According to PBEsol on HSE06 geometries, Be on Ga's site next to Fe on Ga's site in wurtzite GaN (space group P63mc) (charge -1, spin 5/2, about C1 symmetry, nucleus: Ga with 4 N at 1.93 to 1.97 Å, 3.12 Å from the atom with the most spin, mean of 2 alike) has a CQ(⁶⁹Ga) of -7.12 MHz and a net spin within the atom's Voronoi cell of 0.017 electrons. According to r²SCAN on HSE06 geometries, a complex of Be on the Ga site and Sn on the Ga site (Be_Ga–Sn_Ga) in beta-Ga2O3 (space group C2/m) (charge +1, spin 1/2, on the Ga site with 4 O at a mean 1.84 Å and the Ga site with 6 O at a mean 2.00 Å, about Cs symmetry, nucleus: Ga with 6 O at 1.92 to 2.10 Å, 2.1 Å from the atom with the most spin, mean of 2 alike) has a CQ(⁶⁹Ga) of 18.9 MHz and a net spin within the atom's Voronoi cell of -0.007 electrons.